Simulation summary

Compound  Case  Theory  Remark  Result
thermal ALD of Mo on Mo(110) from MoO2F2, then chd  doses: 10 Pa for 2 s then 100 Pa for 10 s, with 5 s purges, chd: 1,3-cyclohexadiene  a mean-field microkinetic model on r2SCAN+rVV10//rev-vdW-DF2 (worse than guessing on published processes)  this model missed its lab check; saturation is unsure, as dense layers rebuild the surface; no growth of Mo, with solid MoO2 favoured; that may be false, as this functional puts deposition too far uphill  net Mo growth per cycle (300 °C) 0.00 atoms/nm²; net Mo growth per cycle (400 °C) 0.00 atoms/nm²
thermal atomic layer deposition of Mo3Si from MoO2Cl2 followed by SiH2I2 on the Si-terminated Mo3Si(110) surface  doses: 10 Pa for 2 s then 100 Pa for 10 s, with 5 s purges  a mean-field microkinetic model on RPBE//rev-vdW-DF2 (worse than guessing on published processes)  this model missed its lab check; some by-products' volatility is assumed; saturation is unsure, as dense layers rebuild the surface; no growth of Mo3Si, with solid SiO2 favoured; that may be false, as this functional puts deposition too far uphill; not yet steady  net Mo growth per cycle (100 °C) 0.00 atoms/nm²; net Si growth per cycle (100 °C) 0.00 atoms/nm²
thermal ALD of MoSi2 on Si-terminated tetragonal MoSi2(112) from MoI4, then SiCl4, then H2  doses: 10 Pa for 2 s then 100 Pa for 10 s then 100 Pa for 10 s, with 5 s purges  a mean-field microkinetic model on rev-vdW-DF2 (worse than guessing on published processes)  this model missed its lab check; growth from the precursor alone may be false; no growth of MoSi2, with solid MoI2 favoured; that may be false, as this functional puts deposition too far uphill; not yet steady  net Mo growth per cycle (100 °C) 0.011 atoms/nm²; net Si growth per cycle (100 °C) -0.011 atoms/nm²